DFT results

According to PBE, the (010) surface of TaWO4 (space group Cmmm) (3.6 Å film) has a specific surface energy of 1.32 J/m^2.

At the PBE level, the IrPt$_{4}$(001) surface (space group I4/m) (film thickness 7.9 Å) shows a specific surface energy of 1.98 J/m^2.

According to PBE, the (100) surface of RhO2 (space group P42/mnm) (8.9 Å film) (remark: doubtful: it includes the strain energy of another functional's geometry) has a specific surface energy of 1.44 J/m^2.

At the r2SCAN+D3(BJ) level, the chalcopyrite silver gallium telluride(110) surface (film thickness 6.7 Å) (remark: doubtful: it includes the strain energy of another functional's geometry) shows a specific surface energy of 0.41 J/m^2.

According to MEAM (force field), the Ti$_{3}$Pd$_{5}$(110) surface (space group P4/mmm) (film thickness 4.7 Å) has a specific surface energy of 1.88 J/m^2.

At the PBEsol level, the MgCoF$_{4}$(010) surface (space group Cmmm) (film thickness 6.6 Å) shows a specific surface energy of 0.56 J/m^2.

At the PBE level, the cubic BaPtAs(001) surface (film thickness 10.2 Å) shows a specific surface energy of 0.62 J/m^2.

According to r²SCAN, the RbKS$_{3}$(100) surface (space group Cmc2$_{1}$) (film thickness 11.0 Å) has a specific surface energy of 0.30 J/m^2.

At the WC level, the CdSn$_{2}$Te$_{3}$(10-10) surface (space group P-3m1) (film thickness 15.5 Å) shows a specific surface energy of 0.44 J/m^2.

At the PBEsol level, the (100) surface of RbCuTe (space group P4/nmm) (9.4 Å film) (remark: doubtful: it includes the strain energy of another functional's geometry) shows a specific surface energy of 0.21 J/m^2.

At the LAK level, the Cd$_{2}$SeTe(11-20) surface (space group P3m1) (film thickness 8.9 Å) (remark: doubtful: it includes the strain energy of another functional's geometry) shows a specific surface energy of 0.27 J/m^2.

According to vdW-DF-C09, the (010) surface of TaNbO5 (space group Cm) (3.8 Å film) (remark: doubtful: it includes the strain energy of another functional's geometry) has a specific surface energy of 0.81 J/m^2.

According to MACE-MPA-0 (machine-learned potential), the Ni$_{2}$GeSi(110) surface (space group Pmm2) (film thickness 9.1 Å) has a specific surface energy of 0.80 J/m^2.

At the optB88-vdW level, the orthorhombic dimolybdenum carbide(010) surface (film thickness 12.1 Å) (remark: doubtful: it includes the strain energy of another functional's geometry) shows a specific surface energy of 3.17 J/m^2.

According to PBEsol, the titanium aluminide(10-10) surface (space group P-3m1) (film thickness 7.7 Å) (remark: doubtful: it includes the strain energy of another functional's geometry) has a specific surface energy of 1.64 J/m^2.

According to PW91, the B2 nickel monoaluminide(110) surface (film thickness 14.2 Å) (remark: doubtful: it includes the strain energy of another functional's geometry) has a specific surface energy of 1.48 J/m^2.